Task: estimate the r2SCAN meta-GGA result for rhombohedral Zn15Au2Ca2 (No. 166).
Answer: Fermi-level density of states g(EF) in the presence of SOC 0.31 per eV per atom

Task: estimate the HSE06 hybrid DFT result for orthorhombic Cd3MgO4 (No. 47).
Answer: theoretical energy gap 1.3 eV

Task: estimate the r2SCAN meta-GGA result for hexagonal CuNd3SiS7 (No. 173).
Answer: ΔEf -1.8 eV atom⁻¹

Task: estimate the HSE06 hybrid DFT result for monoclinic SrAsS3 (No. 14).
Answer: theoretical energy gap 3.2 eV

Task: estimate the r2SCAN meta-GGA result for monoclinic LiYC2O6 (No. 15).
Answer: dNN(C–O) 1.27 Å, dNN(Li–O) 1.85 Å and dNN(Y–O) 2.36 Å

Q: What does r2SCAN+rVV10 shifted to the HSE06 gap give for orthorhombic Cd3(CO3)(SeO3)(OH)2 (No. 62)?
A: The direct absorption onset at α = 1 μm⁻¹ is 5.32 eV, the theoretical E_onset − Eg is 0.45 eV, the direct absorption onset at α = 10 μm⁻¹ is 5.89 eV, the direct contribution to the absorption coefficient at 589 nm is 0.00 per μm and the ideal solar cell efficiency for a 0.5 μm thick absorber with direct absorption only is 0.0 %.

Q: What does r2SCAN meta-GGA give for monoclinic RuAgF5 (No. 15)?
A: The slope of Eg versus pressure is -36.2 meV/GPa, the theoretical band gap volume deformation potential is 0.62 eV, the theoretical volume deformation potential of the minimum direct band gap is 0.67 eV, the normalized volume derivative of the magnetic moment, (V/M)(dM/dV) is 0.17 and the modulus of hydrostatic compression is 17.2 GPa.

Q: What does r2SCAN meta-GGA give for monoclinic Pd8SbP2 (No. 12)?
A: The absorptive part of the interband relative permittivity at 3 eV is 11 and the absorptive part of the interband relative permittivity at 5 eV is 6.8.